Simulation summary

| Formula | System | Theory | Central atom–ligand distance d(P–H) [angstrom] | Central atom–ligand distance d(P–N) [angstrom] | Smallest angle between P–H and P–N bonds at the same P atom [degrees] | Largest angle subtended at P by H and N [degrees] | Nitrogen–phosphorus–nitrogen angle [degrees] |
|---|---|---|---|---|---|---|---|
| gaseous PH(NEt2)2 | name: bis(diethylamino)phosphine | ωB97X-D3(BJ) | 1.418 | 1.695 | 95 | 96 | 113 |